Relaxed structures from a DFT study of a Si dangling bond (backed by three O) near the interface of SiO2 on Si0.5Ge0.5(001) strained to Si

They can include metastable forms and reference structures, such as a clean host or a free molecule. Learned potentials proposed many of the starting structures, and made any amorphous part.

A reaction's end (Ge44H6O69Si89), relaxed in r2SCAN:
208
Lattice="10.8886 0 0 0 10.8886 0 0.5626 0.159 30.5215" pbc="T T T"
O 2.856 8.161 0.13
O 10.873 0.419 0.182
O 8.365 2.682 0.292
Si 4.369 4.146 0.641
Si 1.685 7.089 0.587
Si 3.918 9.328 0.625
Si 1.238 1.305 0.782
Si 7.274 1.539 0.769
Si 9.427 3.819 0.839
Si 7.468 7.365 0.761
Si 9.119 9.098 0.75
Si 2.802 5.423 1.887
Ge 5.695 2.789 2.043
Si 8.281 5.515 1.996
Ge 0.123 8.229 1.961
Ge 5.606 8.262 1.959
Si 2.76 10.877 1.99
Si 8.283 10.828 2.122
Ge 0.122 2.765 2.224
Ge 4.179 1.391 3.349
Ge 4.207 6.788 3.319
Ge 9.688 6.804 3.432
Si 1.468 9.552 3.435
Ge 9.636 1.298 3.535
Si 1.546 4.161 3.455
Si 6.999 4.16 3.465
Si 6.872 9.582 3.496
Si 2.882 2.782 4.801
Si 8.317 2.775 4.844
Ge 5.551 5.442 4.834
Si 2.867 8.189 4.75
Si 8.293 8.211 4.8
Ge 5.509 0.031 4.87
Ge 0.153 5.445 4.885
Ge 0.136 10.831 4.924
Ge 1.542 1.394 6.229
Ge 6.954 1.412 6.241
Si 4.192 4.097 6.245
Ge 1.562 6.849 6.238
Ge 6.969 6.833 6.225
Si 4.147 9.525 6.223
Si 9.653 4.078 6.259
Si 9.604 9.505 6.271
Si 2.862 5.435 7.647
Si 8.294 5.419 7.624
Ge 5.57 8.222 7.633
Si 2.833 10.866 7.632
Si 8.277 10.88 7.641
Ge 0.151 2.753 7.666
Ge 5.585 2.788 7.662
Ge 0.14 8.199 7.654
Ge 4.18 1.369 9.015
Ge 9.647 6.777 9.031
Ge 9.627 1.357 9.065
Si 1.542 4.089 9.054
Si 6.982 4.107 9.066
Ge 4.2 6.818 9.062
Si 1.507 9.546 9.058
Si 6.944 9.557 9.051
Si 2.885 2.753 10.446
Si 8.296 8.178 10.393
Ge 5.548 10.899 10.446
Si 8.302 2.763 10.473
Ge 5.599 5.428 10.476
Ge 11.03 5.391 10.453
Si 2.851 8.217 10.453
Ge 11.017 10.856 10.483
Ge 1.54 6.783 11.844
Si 9.594 9.485 11.818
Ge 1.561 1.366 11.855
Ge 6.912 1.407 11.873
Si 4.22 4.077 11.868
Si 9.663 4.071 11.883
Ge 7.007 6.822 11.869
Si 4.17 9.577 11.856
Ge 10.958 8.117 13.207
Ge 5.587 8.251 13.199
Si 8.216 10.807 13.172
Ge 11.068 2.731 13.265
Si 2.908 5.416 13.255
Si 8.342 5.419 13.284
Si 2.864 10.892 13.321
Ge 5.561 2.795 13.371
Ge 9.604 1.245 14.499
Si 1.462 9.439 14.55
Ge 4.274 6.851 14.619
Si 1.593 4.074 14.653
Si 7.025 4.144 14.738
Si 6.917 9.54 14.674
Ge 4.176 1.393 14.822
Ge 9.646 6.776 14.758
Si 10.939 10.715 15.852
Si 8.379 2.656 15.966
Si 2.811 8.168 15.963
Ge 11.13 5.378 16.092
Ge 5.821 5.703 16.109
Si 8.275 8.234 16.077
Si 3.025 2.988 16.216
Ge 5.62 10.885 16.18
O 1.093 0.89 16.54
Si 10.088 3.595 17.251
Si 4.24 4.594 17.348
Si 7.323 1.16 17.419
Si 1.839 6.573 17.38
Si 3.987 9.595 17.364
Si 9.45 9.748 17.37
Si 0.814 1.982 17.706
O 2.306 2.639 17.709
Ge 6.96 7.164 17.761
O 3.077 5.628 17.899
O 8.421 10.923 17.91
H 3.071 10.542 18.061
O 5.027 3.963 18.626
H 9.663 3.979 18.608
O 6.821 1.999 18.727
O 1.124 7.202 18.698
O 10.005 8.95 18.697
Si 5.362 8.528 18.874
O 11.233 1.144 19.011
Si 6.335 3.399 19.38
O 7.56 4.47 19.415
O 9.611 6.394 19.449
Si 10.651 7.65 19.433
Si 8.028 6.019 19.652
O 6.002 9.797 19.723
O 4.776 7.496 20.017
Si 10.956 1.172 20.601
O 5.866 3.113 20.882
O 11.066 8.091 20.93
O 9.369 1.109 20.973
O 0.705 2.546 21.128
O 4.723 0.753 21.246
O 7.775 6.32 21.245
Si 5.696 10.36 21.217
O 0.748 10.723 21.23
O 3.291 2.88 21.542
Si 4.583 7.636 21.624
Si 4.768 2.296 21.733
O 1.651 4.904 21.817
Si 10.988 9.389 21.889
O 7.091 10.821 21.863
Si 1.806 3.289 22.036
O 3.063 7.221 21.976
O 4.952 9.165 22.033
Si 8.646 0.205 22.121
O 9.415 9.671 22.175
O 5.536 6.641 22.455
Si 7.038 6.109 22.682
Si 2.367 5.996 22.769
O 7.014 4.555 23.156
O 5.301 2.454 23.254
O 0.867 9.09 23.269
O 8.798 0.952 23.538
O 1.483 2.816 23.545
O 3.501 5.164 23.578
O 1.344 6.578 23.862
O 7.699 6.995 23.871
Si 6.254 3.462 24.094
H 1.955 3.204 24.289
Si 0.714 7.957 24.413
O 10.062 7.667 24.694
O 7.296 2.572 24.942
Si 8.152 1.204 24.989
Si 3.942 5.047 25.12
O 5.335 4.248 25.166
Si 8.61 7.243 25.187
O 7.221 10.822 25.405
O 2.735 4.189 25.804
O 4.151 6.503 25.763
O 1.443 8.434 25.76
O 9.372 1.415 26.031
O 8.67 5.857 26.033
O 5.584 8.734 26.109
O 8.104 8.443 26.16
Si 2.541 9.475 26.419
Si 6.954 9.561 26.393
O 0.781 2.625 26.742
Si 4.663 7.601 26.84
Si 2.05 3.553 27.123
Si 10.132 2.268 27.163
O 9.368 3.667 27.407
O 3.376 8.396 27.392
Si 8.983 5.236 27.49
O 3.153 2.61 27.834
O 5.339 4.142 27.943
O 6.913 10.173 27.902
H 1.77 0.307 27.992
O 5.491 6.814 27.993
O 1.645 4.767 28.096
O 10.222 6.067 28.156
O 5.404 1.46 28.288
O 1.231 10.465 28.33
O 7.657 5.347 28.401
O 10.162 1.336 28.494
Si 4.59 2.828 28.542
Si 6.065 5.437 28.619
Si 6.184 0.226 28.999
Si 0.595 5.548 29.041
Si 10.873 10.989 29.266
O 9.915 9.752 29.682
O 1.418 6.723 29.785
O 5.124 10.211 29.827
H 7.717 7.3 29.854
O 7.283 0.901 29.972
H 2.374 2.128 30.127
O 4.373 3.153 30.119
O 10.875 4.488 30.092
O 5.748 5.387 30.215

A reaction's end (Ge44H6O69Si89), relaxed in r2SCAN:
208
Lattice="10.8886 0 0 0 10.8886 0 0.5626 0.159 30.5215" pbc="T T T"
O 2.855 8.154 0.067
O 8.353 2.668 0.256
Si 4.4 4.143 0.629
Si 1.685 7.074 0.6
Si 3.932 9.313 0.635
Si 1.302 1.222 0.67
Si 7.274 1.533 0.777
Si 9.425 3.787 0.828
Si 7.492 7.355 0.765
Si 9.119 9.12 0.757
Si 2.805 5.393 1.873
Si 8.297 5.495 1.996
Ge 0.13 8.238 1.958
Ge 5.61 8.222 1.954
Si 2.79 10.874 1.993
Ge 0.096 2.625 2.146
Ge 5.709 2.793 2.054
Si 8.27 10.825 2.143
Ge 4.197 6.762 3.32
Ge 4.203 1.38 3.356
Si 1.52 4.074 3.382
Ge 9.704 6.79 3.424
Si 1.48 9.551 3.432
Si 7.01 4.158 3.475
Si 6.864 9.554 3.495
Ge 9.621 1.275 3.562
Si 2.866 8.175 4.748
Si 2.875 2.762 4.784
Ge 0.163 5.392 4.844
Ge 5.55 5.43 4.839
Si 8.297 8.19 4.795
Si 8.315 2.768 4.857
Ge 0.139 10.812 4.931
Ge 5.515 10.898 4.877
Ge 1.542 1.383 6.228
Ge 6.954 1.395 6.247
Si 4.182 4.08 6.236
Ge 1.558 6.812 6.213
Ge 6.968 6.824 6.226
Si 4.144 9.509 6.225
Si 9.657 4.069 6.26
Si 9.603 9.485 6.271
Si 2.86 5.421 7.642
Si 8.294 5.409 7.623
Ge 0.14 8.168 7.641
Ge 5.57 8.213 7.636
Si 2.831 10.854 7.632
Si 8.28 10.866 7.644
Ge 0.152 2.744 7.667
Ge 5.576 2.773 7.658
Ge 4.174 1.358 9.018
Ge 9.642 6.768 9.035
Si 1.5 9.528 9.048
Ge 9.626 1.349 9.066
Si 1.54 4.082 9.057
Si 6.976 4.097 9.061
Ge 4.196 6.808 9.06
Si 6.941 9.55 9.055
Si 2.881 2.747 10.448
Si 8.293 8.172 10.396
Si 8.297 2.757 10.472
Ge 5.596 5.42 10.474
Ge 11.026 5.385 10.457
Si 2.847 8.21 10.451
Ge 11.016 10.844 10.479
Ge 5.545 10.894 10.451
Ge 1.533 6.783 11.847
Si 9.588 9.483 11.82
Ge 1.554 1.36 11.855
Ge 6.907 1.407 11.877
Si 4.215 4.074 11.87
Si 9.655 4.068 11.885
Ge 7 6.818 11.87
Si 4.162 9.573 11.858
Ge 10.952 8.12 13.211
Ge 5.58 8.249 13.202
Si 8.212 10.809 13.176
Ge 11.062 2.73 13.266
Si 2.904 5.416 13.256
Si 8.335 5.419 13.288
Si 2.858 10.891 13.323
Ge 5.555 2.798 13.377
Ge 9.596 1.25 14.505
Ge 4.264 6.852 14.626
Si 1.452 9.446 14.556
Si 1.585 4.079 14.655
Si 7.014 4.152 14.746
Si 6.907 9.544 14.675
Ge 4.166 1.397 14.825
Ge 9.636 6.782 14.762
Si 10.929 10.724 15.863
Si 8.368 2.662 15.969
Si 2.798 8.171 15.966
Ge 11.123 5.387 16.094
Ge 5.813 5.715 16.124
Si 8.261 8.241 16.081
Si 3.018 2.998 16.219
Ge 5.61 10.89 16.183
O 1.077 0.893 16.567
Si 10.075 3.609 17.249
Si 7.31 1.169 17.427
Si 4.23 4.603 17.359
Si 1.827 6.582 17.392
Si 3.97 9.602 17.363
Si 9.435 9.756 17.372
Si 0.801 2.002 17.718
O 2.295 2.656 17.71
Ge 6.943 7.189 17.776
O 3.066 5.636 17.908
O 8.408 10.931 17.916
H 3.051 10.554 18.049
O 5.013 3.971 18.639
H 9.649 3.999 18.604
O 6.809 2.011 18.733
O 1.115 7.214 18.712
O 9.996 8.963 18.696
Si 5.339 8.56 18.893
O 11.22 1.197 19.041
Si 6.326 3.41 19.39
O 7.549 4.484 19.412
Si 10.642 7.67 19.446
O 9.602 6.414 19.46
Si 8.019 6.034 19.652
O 5.939 9.858 19.727
O 4.768 7.53 20.044
Si 10.943 1.234 20.631
O 5.865 3.127 20.897
O 11.052 8.134 20.938
O 9.353 1.183 20.999
O 0.699 2.606 21.158
O 7.756 6.335 21.239
Si 5.652 10.419 21.227
O 0.718 10.773 21.249
O 4.667 0.806 21.289
O 3.281 2.986 21.54
Si 4.575 7.679 21.653
Si 4.738 2.356 21.755
O 7.057 10.897 21.839
O 1.601 4.975 21.915
Si 10.949 9.434 21.895
O 3.052 7.273 22.003
Si 8.611 0.256 22.118
Si 1.794 3.355 22.072
O 4.942 9.211 22.052
O 9.368 9.715 22.144
O 5.538 6.689 22.481
Si 7.036 6.127 22.684
Si 2.348 6.078 22.836
O 7.009 4.571 23.152
O 5.249 2.528 23.285
O 0.803 9.154 23.289
O 8.749 0.969 23.554
O 1.511 2.827 23.57
O 3.5 5.246 23.617
O 7.734 6.989 23.864
O 1.378 6.693 23.962
Si 6.235 3.513 24.117
H 1.974 3.214 24.32
Si 0.705 8.068 24.484
O 10.056 7.726 24.774
Si 8.115 1.221 25.009
O 7.253 2.59 24.966
O 5.357 4.363 25.181
Si 3.936 5.118 25.156
Si 8.604 7.241 25.206
O 7.185 10.836 25.435
O 2.758 4.214 25.818
O 4.07 6.573 25.839
O 1.405 8.644 25.802
O 9.357 1.424 26.027
O 8.685 5.845 26.041
O 7.986 8.406 26.154
O 5.458 8.823 26.207
Si 6.895 9.572 26.415
O 0.807 2.647 26.685
Si 2.004 9.937 26.664
Si 4.648 7.613 26.928
Si 10.182 2.242 27.145
Si 2.077 3.543 27.122
O 9.415 3.639 27.43
Si 9.026 5.208 27.488
O 3.375 8.266 27.723
O 3.194 2.622 27.826
O 5.399 4.127 27.934
O 0.919 10.003 27.939
O 6.937 10.159 27.932
O 5.59 6.797 27.97
O 1.674 4.737 28.126
O 10.264 6.056 28.136
O 5.431 1.443 28.271
O 10.295 1.263 28.436
O 7.719 5.314 28.43
Si 4.631 2.819 28.524
Si 6.128 5.415 28.617
H 3.404 8.322 28.694
Si 6.184 0.212 29.007
Si 0.617 5.535 29.042
Si 10.961 10.796 29.053
O 9.856 9.794 29.712
O 1.439 6.718 29.782
O 5.107 10.187 29.813
H 7.748 7.305 29.854
O 7.255 0.877 30.01
O 4.447 3.137 30.106
O 10.879 4.503 30.108
H 2.448 2.29 30.207
O 5.777 5.39 30.209
O 0.974 0.302 30.342

A reaction's end (Ge44H6O69Si89), relaxed in r2SCAN:
208
Lattice="10.8886 0 0 0 10.8886 0 0.5626 0.159 30.5215" pbc="T T T"
O 2.865 8.154 0.136
O 8.379 2.663 0.253
Si 4.399 4.141 0.631
Si 1.693 7.079 0.588
Si 3.937 9.315 0.626
Si 1.319 1.234 0.708
Si 9.14 9.098 0.746
Si 7.284 1.537 0.764
Si 9.448 3.778 0.84
Si 7.501 7.344 0.758
Si 2.802 5.39 1.869
Ge 5.622 8.224 1.943
Ge 5.721 2.794 2.049
Si 8.312 5.491 1.995
Ge 0.14 8.226 1.964
Si 2.812 10.872 2.004
Si 8.281 10.816 2.117
Ge 0.107 2.628 2.176
Ge 4.207 6.76 3.307
Ge 4.218 1.384 3.36
Si 1.535 4.079 3.396
Ge 9.713 6.787 3.429
Si 1.49 9.548 3.431
Si 7.021 4.155 3.473
Si 6.88 9.548 3.485
Ge 9.622 1.26 3.559
Si 2.878 8.171 4.743
Si 2.89 2.761 4.79
Ge 5.557 5.43 4.833
Si 8.307 8.188 4.795
Si 8.323 2.76 4.856
Ge 0.172 5.392 4.852
Ge 0.147 10.805 4.931
Ge 5.533 10.894 4.871
Ge 1.55 1.379 6.226
Ge 6.964 1.391 6.248
Si 4.196 4.08 6.239
Ge 1.57 6.813 6.215
Ge 6.976 6.821 6.224
Si 4.156 9.506 6.22
Si 9.665 4.063 6.259
Si 9.613 9.481 6.274
Si 2.871 5.419 7.644
Si 8.302 5.405 7.622
Ge 0.151 8.166 7.643
Ge 5.579 8.21 7.635
Si 2.841 10.85 7.629
Si 8.291 10.863 7.646
Ge 0.162 2.74 7.667
Ge 5.587 2.77 7.659
Ge 4.183 1.355 9.017
Ge 9.651 6.763 9.034
Si 1.512 9.526 9.049
Ge 9.636 1.346 9.067
Si 1.549 4.079 9.057
Si 6.986 4.093 9.062
Ge 4.206 6.806 9.062
Si 6.95 9.546 9.055
Si 2.89 2.743 10.448
Si 8.302 8.168 10.396
Si 8.308 2.753 10.474
Ge 5.606 5.417 10.475
Ge 11.035 5.381 10.457
Si 2.857 8.207 10.454
Ge 11.026 10.841 10.48
Ge 5.554 10.89 10.451
Ge 1.542 6.779 11.848
Si 9.598 9.479 11.82
Ge 1.563 1.357 11.857
Ge 6.916 1.402 11.877
Si 4.224 4.07 11.87
Si 9.665 4.065 11.887
Ge 7.009 6.815 11.871
Si 4.172 9.57 11.86
Ge 10.961 8.116 13.213
Ge 5.589 8.245 13.204
Si 8.221 10.804 13.177
Ge 11.072 2.727 13.268
Si 2.912 5.412 13.257
Si 8.344 5.415 13.29
Si 2.867 10.887 13.326
Ge 5.564 2.794 13.377
Ge 9.606 1.246 14.505
Ge 4.272 6.849 14.627
Si 1.461 9.442 14.558
Si 1.595 4.075 14.657
Si 7.023 4.147 14.746
Si 6.917 9.539 14.677
Ge 4.175 1.394 14.828
Ge 9.645 6.778 14.764
Si 10.938 10.719 15.864
Si 8.377 2.657 15.969
Si 2.806 8.166 15.969
Ge 11.132 5.384 16.097
Ge 5.821 5.71 16.125
Si 8.27 8.236 16.085
Si 3.027 2.994 16.222
Ge 5.619 10.885 16.185
O 1.086 0.887 16.569
Si 10.083 3.605 17.249
Si 7.32 1.164 17.427
Si 4.239 4.599 17.362
Si 1.836 6.578 17.397
Si 3.98 9.598 17.366
Si 9.444 9.751 17.375
Si 0.809 1.998 17.718
O 2.303 2.651 17.713
Ge 6.951 7.182 17.779
O 3.074 5.632 17.913
O 8.417 10.927 17.92
H 3.063 10.549 18.055
O 5.023 3.969 18.643
H 9.656 3.995 18.605
O 6.819 2.006 18.733
O 1.123 7.208 18.719
O 10.006 8.959 18.701
Si 5.346 8.553 18.896
O 11.228 1.192 19.041
Si 6.334 3.404 19.392
O 7.558 4.477 19.424
O 9.61 6.411 19.471
Si 10.65 7.667 19.451
Si 8.026 6.029 19.657
O 5.947 9.848 19.734
O 4.771 7.524 20.049
Si 10.943 1.232 20.628
O 5.869 3.111 20.896
O 11.061 8.133 20.944
O 9.353 1.177 20.994
O 0.693 2.606 21.159
O 7.76 6.332 21.245
Si 5.657 10.41 21.232
O 4.665 0.792 21.295
O 0.723 10.775 21.255
O 3.278 2.977 21.52
Si 4.734 2.347 21.749
Si 4.58 7.67 21.657
O 7.058 10.896 21.847
O 1.606 4.973 21.899
Si 10.953 9.437 21.896
O 3.054 7.275 22.012
Si 8.614 0.256 22.117
Si 1.797 3.353 22.062
O 4.953 9.2 22.062
O 9.372 9.714 22.147
O 5.537 6.672 22.484
Si 7.036 6.111 22.685
Si 2.343 6.074 22.828
O 7.014 4.551 23.143
O 5.229 2.529 23.283
O 0.804 9.16 23.296
O 8.756 0.974 23.551
O 1.526 2.831 23.564
O 3.487 5.243 23.619
O 1.35 6.684 23.941
O 7.729 6.966 23.876
Si 6.228 3.504 24.111
H 1.982 3.236 24.31
Si 0.682 8.057 24.467
O 10.036 7.747 24.777
Si 8.112 1.209 25.006
O 7.229 2.566 24.963
O 5.364 4.374 25.169
Si 3.937 5.12 25.155
Si 8.598 7.215 25.217
O 7.209 10.801 25.422
O 2.771 4.199 25.816
O 4.049 6.576 25.832
O 1.385 8.605 25.796
O 9.344 1.432 26.029
O 8.737 5.809 26.026
O 7.966 8.36 26.183
O 5.449 8.834 26.203
Si 6.895 9.555 26.42
H 2.833 10.602 26.367
O 0.786 2.676 26.664
Si 4.561 7.667 26.917
Si 2.161 9.434 26.946
Si 10.181 2.23 27.149
Si 2.061 3.558 27.118
O 9.387 3.609 27.494
Si 8.994 5.187 27.5
O 3.275 8.408 27.568
O 3.15 2.615 27.846
O 5.312 4.165 27.922
O 6.93 10.172 27.925
O 5.439 6.845 28.015
O 1.651 4.772 28.092
O 1.105 9.947 28.065
O 10.211 6.034 28.189
O 5.414 1.461 28.251
O 7.63 5.354 28.346
O 10.372 1.186 28.381
Si 4.6 2.829 28.523
Si 6.043 5.458 28.599
Si 6.178 0.234 28.998
Si 0.604 5.532 29.056
Si 11.033 10.76 29.081
O 9.918 9.745 29.689
O 1.421 6.726 29.78
H 7.76 7.279 29.848
O 5.108 10.22 29.819
O 7.265 0.912 29.976
O 4.45 3.13 30.11
O 10.925 4.47 30.123
H 2.45 2.291 30.226
O 5.762 5.393 30.203
O 0.964 0.322 30.395

A reaction's end (Ge44H6O69Si89), relaxed in r2SCAN:
208
Lattice="10.8886 0 0 0 10.8886 0 0.5626 0.159 30.5215" pbc="T T T"
O 0.218 0.21 0.028
O 2.863 8.141 0.166
O 8.389 2.634 0.269
Si 1.692 7.06 0.607
Si 1.287 1.227 0.741
Si 4.383 4.13 0.651
Si 3.935 9.302 0.654
Si 7.288 1.511 0.774
Si 9.453 3.759 0.846
Si 7.483 7.321 0.773
Si 9.115 9.071 0.765
Si 2.804 5.388 1.898
Ge 5.714 2.771 2.047
Si 8.306 5.47 1.997
Ge 0.127 8.206 1.968
Ge 5.619 8.215 1.966
Si 2.794 10.856 2.015
Si 8.28 10.799 2.136
Ge 0.123 2.653 2.205
Ge 4.206 6.755 3.328
Ge 4.206 1.371 3.364
Si 1.538 4.09 3.429
Ge 9.701 6.77 3.434
Si 1.477 9.528 3.439
Si 7.014 4.135 3.472
Si 6.875 9.543 3.503
Ge 9.63 1.254 3.56
Si 2.888 2.753 4.802
Ge 5.559 5.416 4.838
Si 2.87 8.162 4.756
Si 8.301 8.176 4.803
Si 8.321 2.747 4.856
Ge 0.162 5.394 4.871
Ge 0.143 10.794 4.937
Ge 5.52 10.887 4.88
Ge 1.546 1.369 6.231
Ge 6.958 1.383 6.25
Si 4.194 4.072 6.246
Ge 1.563 6.81 6.229
Ge 6.971 6.809 6.23
Si 4.147 9.499 6.229
Si 9.656 4.053 6.264
Si 9.606 9.473 6.277
Si 2.865 5.411 7.647
Si 8.296 5.396 7.626
Ge 0.143 8.164 7.65
Ge 5.572 8.201 7.637
Si 2.834 10.844 7.636
Si 8.283 10.854 7.646
Ge 0.155 2.731 7.669
Ge 5.585 2.763 7.662
Ge 4.178 1.35 9.018
Ge 9.645 6.758 9.034
Ge 9.627 1.339 9.066
Si 1.542 4.071 9.056
Si 6.979 4.087 9.065
Ge 4.199 6.799 9.063
Si 1.503 9.522 9.053
Si 6.943 9.539 9.055
Si 2.883 2.737 10.447
Si 8.295 8.162 10.395
Ge 5.547 10.884 10.449
Si 8.3 2.746 10.472
Ge 5.598 5.41 10.475
Ge 11.029 5.375 10.454
Si 2.848 8.201 10.451
Ge 11.016 10.837 10.48
Ge 1.535 6.774 11.844
Si 9.588 9.476 11.818
Ge 1.556 1.351 11.852
Ge 6.907 1.398 11.875
Si 4.216 4.063 11.868
Si 9.657 4.061 11.88
Ge 7.001 6.81 11.867
Si 4.162 9.565 11.853
Ge 10.955 8.113 13.206
Ge 5.578 8.24 13.193
Si 8.21 10.799 13.173
Ge 11.064 2.724 13.257
Si 2.906 5.409 13.251
Si 8.335 5.409 13.281
Si 2.86 10.882 13.319
Ge 5.554 2.787 13.376
Ge 9.597 1.247 14.492
Si 1.587 4.07 14.644
Ge 4.266 6.845 14.62
Si 1.457 9.438 14.551
Si 7.013 4.147 14.739
Ge 9.635 6.776 14.749
Si 6.897 9.536 14.667
Ge 4.165 1.384 14.825
Si 10.931 10.721 15.844
Si 8.364 2.653 15.956
Si 2.804 8.164 15.964
Ge 11.123 5.383 16.075
Ge 5.814 5.711 16.12
Si 8.251 8.23 16.061
Si 3.017 2.99 16.209
Ge 5.602 10.873 16.189
O 1.078 0.877 16.568
Si 10.07 3.61 17.224
Si 4.235 4.589 17.349
Si 9.428 9.749 17.333
Si 7.31 1.157 17.414
Si 1.836 6.564 17.371
Si 3.967 9.583 17.384
Si 0.793 2.009 17.693
O 2.289 2.654 17.7
Ge 6.94 7.194 17.773
O 3.072 5.624 17.902
O 8.408 10.92 17.903
H 3.045 10.539 18.06
O 5.015 3.953 18.631
H 9.657 3.988 18.587
O 9.997 8.94 18.644
O 6.816 1.997 18.725
O 1.12 7.19 18.693
Si 5.356 8.565 18.921
O 11.182 1.231 19.022
Si 6.336 3.401 19.373
O 7.556 4.476 19.386
O 9.6 6.389 19.426
Si 10.633 7.647 19.391
Si 8.016 6.025 19.636
O 5.934 9.89 19.733
O 4.86 7.535 20.113
Si 10.914 1.291 20.61
O 5.893 3.127 20.887
O 11.022 8.133 20.881
O 9.331 1.291 21.009
O 0.715 2.644 21.128
O 7.768 6.315 21.23
Si 5.625 10.484 21.215
O 0.649 10.799 21.211
O 4.602 0.842 21.265
O 3.295 3.057 21.484
Si 4.731 2.392 21.728
Si 4.654 7.722 21.716
O 6.999 0.169 21.819
Si 10.831 9.455 21.78
O 1.633 5.022 21.881
O 9.244 9.739 21.95
Si 1.813 3.4 22.032
Si 8.568 0.32 22.073
O 3.124 7.314 22.051
O 4.963 9.276 22.08
O 5.642 6.796 22.596
Si 7.122 6.149 22.713
Si 2.372 6.108 22.824
O 7.023 4.594 23.177
O 0.59 9.171 23.215
O 5.217 2.571 23.264
O 1.546 2.859 23.528
O 8.771 0.899 23.561
O 3.495 5.282 23.643
O 7.972 6.964 23.839
O 1.322 6.724 23.882
Si 6.228 3.52 24.11
H 1.995 3.255 24.285
Si 0.694 8.107 24.412
O 7.232 2.548 24.92
Si 8.1 1.181 25.001
H 2.1 9.636 25
O 10.181 7.762 25.088
O 5.361 4.369 25.185
Si 3.931 5.111 25.183
Si 8.679 7.214 25.282
O 7.175 10.791 25.424
O 1.683 8.899 25.463
O 2.758 4.164 25.796
O 4.011 6.545 25.906
O 9.323 1.411 26.031
O 8.727 5.792 26.071
O 7.944 8.356 26.168
O 5.425 8.799 26.212
Si 6.863 9.539 26.421
O 0.785 2.637 26.654
Si 4.553 7.641 26.974
Si 2.053 3.53 27.108
Si 10.185 2.188 27.151
O 9.405 3.573 27.508
Si 9.002 5.149 27.536
Si 2.642 9.884 27.459
O 3.298 8.358 27.701
O 3.15 2.61 27.847
O 5.311 4.149 27.945
O 6.901 10.158 27.925
O 5.498 6.822 28.021
O 1.637 4.75 28.071
O 10.209 6.01 28.222
O 5.421 1.467 28.3
O 1.215 9.893 28.31
O 10.389 1.125 28.364
O 7.646 5.29 28.397
Si 4.585 2.823 28.548
Si 6.059 5.43 28.626
Si 6.173 0.218 29.015
Si 0.614 5.502 29.066
Si 11.015 10.738 29.163
O 9.87 9.716 29.706
O 1.439 6.678 29.803
O 5.104 10.204 29.843
H 7.735 7.265 29.864
O 7.28 0.871 29.991
O 4.394 3.139 30.129
O 10.939 4.427 30.125
H 2.417 2.18 30.173
O 5.758 5.375 30.227
